{"formula": "PbMgSeTe", "sg": "R3m", "xc": "DFT (r2SCAN)", "lowest ω_opt(Γ) (< 0 if imaginary) [cm^-1]": 57.25}
{"formula": "MgCdZnS3", "sg": "P3m1", "xc": "MACE-MPA-0 (machine-learned potential)", "lowest ω_opt(Γ) (< 0 if imaginary) [cm^-1]": 58.85}